Within r²SCAN, cesium hydrogen fluoride (P6_3/mmc) is found to have an electron effective mass of 0.58 electron masses.
Within PBEsol, Sc4Ta2O11 (P-1) (remark: doubtful) is found to have an electron effective mass of 2.96 electron masses.